Compound	Space group	Theory	Formation energy per atom [eV atom⁻¹]
Al7Fe5Y	Imm2, No. 44	r²SCAN	-0.36
ordered Hg0.8Cd0.2S	I-4m2, No. 119	r2SCAN+rVV10	-0.32